[RPBE + defect scattering theory] cubic AlZr₃ (space group Pm3̄m, No. 221), substitutional Cl (Cl_Zr) in the off-centre configuration (remark: not checked against measurements): specific residual resistivity (dilute limit) = 40.0 μΩ cm per at.%
[DFT-r2SCAN] amorphous In-Ga-Zn oxide (In:Ga:Zn = 1:2:1), O atom (bonded to 1 In and 2 Ga; to 1 In and 3 Ga without the defect; 2.98 Å from the defect) at an O vacancy holding one H (charge -1; as H on metal; the missing O was bonded to 1 In and 2 Ga; nearest metals In at 1.6 Å, Ga at 1.7 Å, Ga at 2.0 Å, Zn at 3.4 Å and In at 3.8 Å) (remark: not checked against measurements; a learned potential made the glass; metals trap two of the electrons, and in HSE06 such forms are almost never as stable as charge +1; without the cell's charged background, about 0.2 eV higher per unit of positive charge; with the core hole its sign may differ): ΔE_B(O 1s, initial state) with respect to the pristine-film O average = -0.31 eV, defect-induced initial-state shift in the O 1s binding energy of the same atom = -0.26 eV
[ωB97M-V//ωB97X-D3(BJ)] gas-phase dissociation SnMe(NH2)3⁻ → SnMe(NH2)2⁻ + NH2 (remark: not checked against measurements; the ion is at best metastable): dissociation energy at 0 K = 1.17 eV
[rev-vdW-DF2] cyclo-CCHCHCHCH adsorbed on Mo(321): net Bader charge of the adsorbate = -0.84 e, ΔΦ (after minus before adsorption) at one adsorbate per 1.11 nm² = -0.13 eV, highest harmonic vibrational frequency of the adsorbate = 3122 cm⁻¹